Mg2Zn3O5 (Cm), -1% biaxial strain in the (001) plane; AM05 (remark: doubtful); directionally averaged hole effective mass (harmonic mean) 0.749 m0